With optB86b-vdW, we obtain for a MoS2/α-In2Se3 heterostructure (monolayer on polar monolayer) (√7×√7 on 2×2 cells, rotated by 19°, the polar layer strained to fit, as the polar layer's dipole switches from away from MoS2 to toward it) (remark: not checked against measurements; sensitive to the choice of valence shells) a ΔE/A of 1.15 meV/Å^2.
With rev-vdW-DF2, we obtain for a heterobilayer with GaSe-structured AlTe on top of polar α-In2Se3 (1×1 on 1×1 cells, the polar layer strained to fit, as the polar layer's dipole switches from away from GaSe-type AlTe to toward it) (remark: not checked against measurements; sensitive to the choice of valence shells) a ΔE/A of 1.87 meV/Å^2.
Calculations on the van der Waals bilayer of monolayer GaSe-type InS on polar monolayer α-In2Se3-type Ga2Se3 (1×1 on 1×1 cells, the polar layer strained to fit, as the polar layer's dipole switches from away from GaSe-type InS to toward it) with HSE06-D3(BJ) on r2SCAN+rVV10 geometries (remark: not checked against measurements) yield a ΔE/A of 0.99 meV/Å^2 and a change in the vacuum-to-vacuum electrostatic potential difference, Δ(φ_above − φ_below) of 2.475 V.